Simulation summary

[r2SCAN+SOC] wurtzite aluminum antimonide [P63mc]: calculated band gap = 1.17 eV; vs measured: AlSb (phase not stated): band gap 1.6 eV (indirect, conduction minimum at X)
[DFT-r2SCAN] MoPdNi2Ge2 [P4mm]: density of states within about 0.2 eV of the Fermi level = 0.810 states/eV per atom
[PBE0] KRbH2F4 [I422], at 2 GPa: calculated smallest direct gap = 10.07 eV
[PET-OMAD-S (machine-learned potential)] Pb2CGe [R3m]: bulk modulus = 54 GPa
[DFT-r2SCAN] AgMnInS3 [P1]: bulk modulus = 59 GPa
[DFT-r2SCAN] Cs3RbTlBr5 [P1]: mean electronic relative permittivity = 2.720, long-wavelength refractive index (mean over directions) = 1.649
[DFT-HSE06] GaAl3SbAs3 [P3m1]: calculated band gap = 0.74 eV
[SCAN] Cu2Al3 [P-3m1]: density of states within about 0.2 eV of the Fermi level = 0.225 states/eV per atom